First-principles data

Within strained cells' stresses (r2SCAN+rVV10), 2H-WSe2 (temperature: 300, carriers: holes, doping: 19) is found to have a longitudinal modulus M passed to AMSET of 103 GPa.

ordered InSb0.5P0.5 (I-42d) (temperature: 300, bands: hse06, carriers: electrons, doping: 19) was studied in strained cells' stresses (r2SCAN), where its longitudinal modulus M passed to AMSET equals 92 GPa.

orthorhombic Mo3Y2O12 (Pbcn) (temperature: 300, carriers: electrons, doping: 19) was studied in r²SCAN, where its longitudinal modulus M passed to AMSET equals 53 GPa.

Within r²SCAN, Ag3SbS4 (Pmn21) (temperature: 300, carriers: electrons, doping: 19) is found to have a longitudinal modulus M passed to AMSET of 66 GPa.

the silver zinc indium telluride AgZn2InTe4 (I-4) (temperature: 300, carriers: electrons, doping: 19) was studied in r²SCAN, where its longitudinal modulus M passed to AMSET equals 71 GPa.

8H-SiC (temperature: 300, carriers: holes, doping: 19) was studied in r²SCAN, where its longitudinal modulus M passed to AMSET equals 498 GPa.